Task: estimate the DD-PBE0 on HSE06 geometries result for Nb on Al's site in alpha-Al2O3 (R-3c) (charge +1, spin 1/2, about C1 symmetry, nucleus: Al with 6 O at 1.82 to 2.01 Å, 2.87 Å from the atom with the most spin) (remark: the isotropic part lacks core polarization).
Answer: isotropic component of the aluminum-27 hyperfine interaction 13.2 MHz and ²⁷Al anisotropic hyperfine constant b (A∥ = a + 2b) 0.73 MHz